DFT results

Compound, Space group, Method, Remark, Result, measured
MgZnTi₂O₆, R3, r2SCAN, -, density 4.541 g/cm^3; average nearest-neighbor distance 1.907 Å; unit cell dimension a 5.066 Å; lattice constant c 13.89 Å; average distance between Zn and its 6 nearest neighbours 2.131 Å; average distance between Mg and its 6 nearest neighbours 2.094 Å, -
Sr₂Mg₃InAg₂, I4mm, PBEsol, -, density 4.808 g/cm^3; average nearest-neighbor distance 3.037 Å; unit cell dimension a 4.921 Å; lattice constant c 16.50 Å; average distance between Mg and its 5 nearest neighbours 2.934 Å; average distance between In and its 5 nearest neighbours 2.976 Å, -
Ge₂Sb₂S₂Te₃, Cm, PBEsol, -, density 5.595 g/cm^3; average nearest-neighbor distance 2.642 Å; unit cell dimension a 13.01 Å; lattice parameter b 5.752 Å; lattice constant c 9.276 Å; β angle of the conventional unit cell 134.4 deg, -
Cs2TeSe4, C2/m, PBEsol, -, density 4.877 g/cm^3; average nearest-neighbor distance 2.799 Å; unit cell dimension a 11.46 Å; lattice parameter b 8.848 Å; lattice constant c 5.329 Å; β angle of the conventional unit cell 116.6 deg, -
Ga₄AlAs₂PSb₂, Cm, PBE, -, density 4.772 g/cm^3; average nearest-neighbor distance 2.488 Å; unit cell dimension a 13.80 Å; lattice parameter b 4.161 Å; lattice constant c 10.18 Å; β angle of the conventional unit cell 119.6 deg, -
Fe₃Cu, Pm3̄m, PBEsol, -, density 8.829 g/cm^3; average nearest-neighbor distance 2.486 Å; unit cell dimension a 3.516 Å; average distance between Cu and its 12 nearest neighbours 2.486 Å; average distance between Fe and its 12 nearest neighbours 2.486 Å, -
ScAl2GaO6, Cm, PBEsol, -, density 4.438 g/cm^3; average nearest-neighbor distance 1.886 Å; unit cell dimension a 10.86 Å; lattice parameter b 2.957 Å; lattice constant c 6.405 Å; β angle of the conventional unit cell 105.8 deg, -
In3GaSe2S4, P1, PBE, -, density 5.031 g/cm^3; average nearest-neighbor distance 2.528 Å; unit cell dimension a 6.637 Å; lattice parameter b 6.667 Å; lattice constant c 7.087 Å; average distance between S and its 4 nearest neighbours 2.654 Å, -
Cd₆ZnHg₃Se₂Te₈, C2, r2SCAN, -, density 6.287 g/cm^3; average nearest-neighbor distance 2.745 Å; unit cell dimension a 6.448 Å; lattice parameter b 32.02 Å; lattice constant c 6.447 Å; β angle of the conventional unit cell 90.01 deg, -
CaPbHf2O6, Pmm2, PBEsol, -, density 8.435 g/cm^3; average nearest-neighbor distance 2.106 Å; unit cell dimension a 4.053 Å; lattice parameter b 8.130 Å; lattice constant c 4.184 Å; average distance between Hf and its 5 nearest neighbours 2.035 Å, -
zircon-type lutetium vanadate, -, PBEsol, -, density 6.351 g/cm^3; average nearest-neighbor distance 1.794 Å; unit cell dimension a 7.006 Å; lattice constant c 6.176 Å; average distance between V and its 4 nearest neighbours 1.706 Å, "density 6.266 g/cm³ (zircon-type, single crystal, 296 K, X-ray density, single-crystal X-ray diffraction), a = 7.024, c = 6.232 Å (zircon type)"
SnSi, Imm2, PBE, -, density 4.398 g/cm^3; average nearest-neighbor distance 2.507 Å; unit cell dimension a 4.288 Å; lattice parameter b 14.00 Å; lattice constant c 7.387 Å; average distance between Si and its 4 nearest neighbours 2.550 Å, -
Sc3BiO4Se2, Amm2, PBEsol, -, density 6.063 g/cm^3; average nearest-neighbor distance 2.285 Å; unit cell dimension a 5.187 Å; lattice parameter b 5.184 Å; lattice constant c 11.53 Å; average distance between Bi and its 4 nearest neighbours 2.303 Å, -
Sr₂ZrTiO₆, Pmm2, PBE, -, density 4.999 g/cm^3; average nearest-neighbor distance 2.094 Å; unit cell dimension a 4.060 Å; lattice parameter b 8.034 Å; lattice constant c 4.179 Å; average distance between Sr and its 8 nearest neighbours 2.778 Å, -
zirconium(IV) silicate, I4̄m2, PBEsol, -, density 2.167 g/cm^3; average nearest-neighbor distance 1.682 Å; average distance between Zr and its 4 nearest neighbours 1.944 Å, "ZrSiO4 (zircon, I41/amd): density 4670 kg/m³"
Pt2CoNi5, Immm, PBEsol, -, density 13.09 g/cm^3; average nearest-neighbor distance 2.544 Å; unit cell dimension a 5.091 Å; lattice parameter b 5.213 Å; lattice constant c 7.102 Å; average distance between Ni and its 12 nearest neighbours 2.554 Å, -
Tl₃GaAl₄, R3̄m, PBEsol, -, density 7.609 g/cm^3; average nearest-neighbor distance 3.108 Å; unit cell dimension a 6.283 Å; lattice constant c 15.14 Å; average distance between Ga and its 12 nearest neighbours 3.125 Å; average distance between Tl and its 12 nearest neighbours 3.125 Å, -
Ga2Sc2P3N, I4/mmm, PBE, -, density 4.195 g/cm^3; average nearest-neighbor distance 2.331 Å; unit cell dimension a 4.949 Å; lattice constant c 10.87 Å; average distance between N and its 6 nearest neighbours 2.326 Å; average distance between P and its 6 nearest neighbours 2.674 Å, -
InScGaN3, Cm, PBEsol, -, density 5.504 g/cm^3; average nearest-neighbor distance 2.015 Å; unit cell dimension a 17.72 Å; lattice parameter b 3.400 Å; lattice constant c 5.437 Å; β angle of the conventional unit cell 90.19 deg, -
Sn₂PbMg₃Se₆, C2/m, PBE, -, density 5.511 g/cm^3; average nearest-neighbor distance 2.848 Å; unit cell dimension a 7.119 Å; lattice parameter b 12.33 Å; lattice constant c 7.208 Å; β angle of the conventional unit cell 109.2 deg, -
Pt₆SeS₅Te₆, P31m, r2SCAN+D3(BJ), -, density 9.485 g/cm^3; average nearest-neighbor distance 2.561 Å; unit cell dimension a 6.635 Å; lattice constant c 9.990 Å; average distance between S and its 3 nearest neighbours 2.467 Å; average distance between Se and its 3 nearest neighbours 2.553 Å, -
Sn₄SSe₂Te, Pmmm, PBEsol, -, density 6.153 g/cm^3; average nearest-neighbor distance 2.936 Å; unit cell dimension a 4.217 Å; lattice parameter b 6.023 Å; lattice constant c 8.420 Å; average distance between Sn and its 6 nearest neighbours 2.992 Å, -
Bi₃Fe₂NiS₈, R3m, PBE, doubtful, density 5.616 g/cm^3; average nearest-neighbor distance 2.390 Å; unit cell dimension a 7.532 Å; lattice constant c 19.02 Å; average distance between Fe and its 4 nearest neighbours 2.395 Å; average distance between Ni and its 4 nearest neighbours 2.262 Å, -
Na2Li2ScNbN4, Pm, PBEsol, -, density 3.592 g/cm^3; average nearest-neighbor distance 2.081 Å; unit cell dimension a 5.612 Å; lattice parameter b 3.204 Å; lattice constant c 6.524 Å; β angle of the conventional unit cell 90.06 deg, -